First-principles data

- Ba3Sn2O7 (space group I4/mmm): optB88-vdW electron band mass 0.36 m_e
- wurtzite AlP: PBE+D4 electron band mass 0.32 m_e
- alpha-O3W (space group P4/ncc, No. 130): PBEsol (remark: doubtful) electron band mass 0.26 m_e; vs experiment: O3W (P21/c): electron mass = 0.9 m_e (298 K, approximate value)
- Ga3N5Y2 (space group I4/mmm, No. 139): PBEsol electron band mass 0.22 m_e
- O4SiZr (space group P21/c, No. 14): TASK electron band mass 1.06 m_e
- CdSe2Zn (space group Cm, No. 8), -0.8% (001) biaxial strain: PBEsol electron band mass 0.07 m_e
- Mg4SSe2Te (space group Pm, No. 6): PBEsol electron band mass 0.21 m_e
- HfZr2TiO8 (space group C222): mBJ electron band mass 1.27 m_e
- AlGa5P6 (space group C222, No. 21), +2.4% (001) biaxial strain: PBEsol+D3(BJ) electron band mass 0.31 m_e
- Al3GaIn2P6 (space group P-4m2, No. 115), under biaxial strain of -3% in the (110) plane, other dimensions fixed: r²SCAN electron band mass 0.34 m_e
- AlInN4Sc2 (space group Pmmm, No. 47), at 10 gigapascals: LDA electron band mass 0.24 m_e
- Al3Ga3In2N8 (space group Pm, No. 6), -0.5% (100) biaxial strain: LDA electron band mass 0.20 m_e
- GeN8Si2Sn3 (space group Pm, No. 6), -1.6% (010) biaxial strain: PBE electron band mass 0.25 m_e
- calcite CaCO3 (space group R-3c), +1.6% biaxial strain in the (0001) plane, other dimensions held: PBEsol electron band mass 1.70 m_e
- NbO10Ta3 (space group Pmm2, No. 25): PBE electron band mass 0.59 m_e
- BaBiKO6Ti (space group F-43m, No. 216), at 12 gigapascals: PBEsol+D3(BJ)-ATM electron band mass 0.36 m_e
- AlGa2In2P5 (space group C2, No. 5), C2 configuration: r²SCAN (remark: doubtful) electron band mass 0.21 m_e
- orthorhombic SeSn (space group Pnma, No. 62), under biaxial strain of +2.4% in the (100) plane, other dimensions fixed: GLLB-SC electron band mass 0.21 m_e
- CaO3Zr (space group P4mm, No. 99): PBE electron band mass 0.69 m_e
- MoO6W (space group P4212, No. 90): PBEsol electron band mass 0.19 m_e
- SrTi2GeO6 (space group P4/mmm), at 6 GPa: mBJ (remark: doubtful) electron band mass 0.73 m_e
- AlGaO6Zn3 (space group R3m, No. 160), -3% [0001] uniaxial strain: PBEsol electron band mass 0.23 m_e
- thenardite (Na2O4S), -1.5% (001) biaxial strain: rSCAN electron band mass 0.53 m_e
- Al4P3As (space group Amm2): GLLB-SC electron band mass 0.32 m_e
- corundum-type O3Rh2, under biaxial strain of +1.5% in the (10-10) plane, other dimensions fixed: PBEsol (remark: doubtful) electron band mass 2.68 m_e
- CsBi (space group P21/c), +4.5% shear strain between [001] and [010]: PBE (remark: doubtful: the cell may not be fully relaxed) electron band mass 0.53 m_e
- alpha-CsSO2F (space group Pnma), -2% biaxial strain in the (001) plane: PBEsol (remark: doubtful) electron band mass 3.22 m_e
- NbO4Sc (space group Cmmm, No. 65), +2.4% (010) biaxial strain: r²SCAN electron band mass 0.88 m_e
- HfZr3O8 (space group P-4m2): revPBE electron band mass 0.88 m_e
- InAl3O6 (space group Cm): LDA electron band mass 0.35 m_e
- CaO6SrZr2 (space group P4/mmm, No. 123): PBEsol electron band mass 0.49 m_e
- HfO5W (space group Pmc21, No. 26), keeping the TiWO5 lattice: r²SCAN (remark: doubtful) electron band mass 4.25 m_e